Calculated properties

- β-Si3N4(0001) with 6.0 NH2 and 6.0 NH per nm², band of the Si-N stretch of NH2 bonded to Hf and Si (one mode per cell) at the reacting site after the step N-Hf(NH2)(NMe2)2* + NH3 → N-Hf(NH2)2(NMe2)* + HNMe2 (earlier: Hf(NMe2)4 binds at N-H and loses NMe2 as HNMe2, then NH3 replaces the grafted group's NMe2 with NH2, releasing HNMe2), 1.5 nm² cell: r²SCAN+rVV10 (remark: not checked against measurements; the product may have lower forms) per-cell infrared absorption intensity for light polarized normal to the surface 53 km/mol